Calculated properties

- amorphous In-Ga-Zn oxide (In:Ga:Zn = 5:1:6), Zn atom (bonded to 5 O at 2.00 to 2.14 Å), defect-free, quenched sample 4: HSE06 on r2SCAN geometries (remark: such values missed their lab check; a learned potential made the glass) ⁶⁷Zn quadrupolar coupling constant C_Q -12.6 MHz
- PtSbSe (space group P213), r2SCAN structure: LAK ρ₀ × λ, isotropic constant electron mean free path 22.7 ×10⁻¹⁶ Ω m²